Simulation summary

With r2SCAN ΔSCF, we obtain for a Si atom (bonded to 3 O at 1.66 to 1.78 Å and 1 W at 2.56 Å; 2.2 Å into the amorphous SiO2 from the electrode's outer plane) in a stack of amorphous SiO2 layer between (110)-oriented tungsten electrodes with an additional 1.8 oxygen atoms per square nanometre (remark: atoms' shifts narrowly missed their lab check; one small model of the interface; the stack has a lower, rebuilt form; the oxide's binding energies are probably too high) a core-level Si 2p binding energy (from the Fermi level, calibrated to one measured line) of 101.27 eV.

With rev-vdW-DF2, we obtain for SiCl4 adsorbed on Si-terminated tetragonal MoSi2(112) precovered with 3.2 CH per nm² (1.24 nm² cell) a net Bader charge on the adsorbate of -0.03 e, a work function change on adsorption of -0.11 eV and a highest harmonic wavenumber of the adsorbate of 592 cm-1.

Calculations on a freestanding 0.62 nm thick membrane with (111) surface orientation, made of Cu (#225) (slab of 3 atomic layers, ordered O adlayer (9 atoms/nm²) on the top surface) with PBEsol on rescaled r2SCAN geometries (remark: functionals differ widely on its moments) yield a largest atomic magnetic moment of 0.00 μB.

With HSE06 on r2SCAN+rVV10 geometries, we obtain for ZrO2:Ba (Pca2₁, 3.12% cation-site substitution, 1.56% of O sites vacant for charge balance) (Zr31BaO63 SQS supercell, one configuration, matched to the polar phase's (001) plane at -1% biaxial strain, own lowest-energy orientation) (remark: not checked against measurements) a highest filled level relative to the polar Pca21 film's (aligned at the anions) of 0.00 eV and a lowest empty level relative to the polar Pca21 film's (aligned at the anions) of 0.00 eV.

Calculations on a Ga atom (bonded to 5 O; 3.99 Å from the defect) at an O vacancy holding one H (charge +1; as H on metal; the missing O was bonded to 2 Ga and 1 Zn; nearest metals Ga at 1.8 Å, Zn at 1.9 Å, Zn at 2.5 Å, Ga at 3.2 Å and Zn at 3.6 Å) in amorphous Ga-Zn-O with Ga:Zn = 1:2 with DFT-r2SCAN (remark: not checked against measurements; a learned potential made the glass; includes a lasting rearrangement of the glass; without the cell's charged background, about 0.2 eV higher per unit of positive charge; with the core hole its sign may differ) yield an initial-state Ga 1s binding-energy shift (relative to its element's mean in the defect-free film) of 0.25 eV and an initial-state Ga 1s binding-energy shift (relative to the same atom without the defect) of 0.11 eV.

Calculations on heavily doped SiGe (F-43m) with 1.56% substitution of Ge by Sb ([Sb] = 3.7×10²⁰ cm⁻³) (ordered alloy, neutral dopants in a periodic supercell, undoped r2SCAN lattice parameters, without SOC) with HSE06 on r2SCAN geometries (remark: not checked against measurements) yield a Fermi level above the conduction band edge of 0.152 eV.

Calculations on the inversion domain boundary of the type IDB* on (10-10) in GaN (P63mc) (under 3% tensile strain along the plane's normal, counting the work against that constant stress, repeated every 32 Å) with TASK on r2SCAN geometries (remark: not checked against measurements; a shift away from the gap comes only from the repetition) yield a theoretical band gap narrowing of -0.017 eV, a valence band edge relative to the perfect crystal's of -0.006 eV and a conduction band edge relative to the perfect crystal's of 0.011 eV.

Calculations on an O atom (bonded to 3 Ga and 1 Zn; to 1 In and 2 Ga without the defect; 3.34 Å from the defect) at an O vacancy holding one H (charge -1; as H on metal; the missing O was bonded to 3 Ga; nearest metals Ga at 1.8 Å, Ga at 2.0 Å, Ga at 2.3 Å, In at 2.8 Å and Ga at 2.9 Å) in amorphous In-Ga-Zn oxide (In:Ga:Zn = 1:4:1) with LAK on r2SCAN geometries (remark: such values missed their lab check; a learned potential made the glass; metals trap two of the electrons, and in HSE06 such forms are almost never as stable as charge +1; includes a lasting rearrangement of the glass) yield a quadrupole coupling C_Q of ¹⁷O of -3.36 MHz.

Calculations on cleavage of bromine from surface-bound SiH3Br, with SiH3 and Br both staying adsorbed, on TaSi2(10-12) terminated by silicon with RPBE//rev-vdW-DF2 (remark: it probably has a faster way to split; the reactant is unbound in this method, so this means little) yield an activation barrier from the adsorbed reactant of 0.56 eV.

With RPBE//r2SCAN+rVV10, we obtain for the etch step (*Ge)(*Si)(*SiH)SiH + F2(g) → (*Ge)(*Si)SiHF + *SiHF (F2 breaking the Si-Si dimer bond; Ge in place of one of the site's Si neighbours) on Si(100)-(2×1), with one H on each dimer atom (1.18 nm² cell) (remark: not checked against measurements) a reaction energy (from the separated reactants to the product) of -6.95 eV and a reaction energy (from the separated reactants to the product, at the best site found) of -6.99 eV.

With optB88-vdW//rev-vdW-DF2, we obtain for the reaction Mo(NH2)(HF)* → Mo(NH2)* + HF* on Mo/N-terminated β-Mo2N(001) (remark: the same calculation in rev-vdW-DF2 missed its lab check; only an estimate, as no saddle converged) an activation barrier from the adsorbed reactant of 0.30 eV.

With transition-state theory on HSE06-D3(BJ)//r2SCAN+rVV10, we obtain for Mo(CO)6 adsorbed on Si0.5Ge0.5(100)-2×1 surface with one hydrogen atom bonded to each end of every dimer (in-plane cell area 1.22 nm², pressure of the gas 10 Pa) (remark: not checked against measurements; one random arrangement of the alloy) a log10 of the equilibrium fractional coverage by the intact molecule, ignoring reactions (250 °C) of -8.0.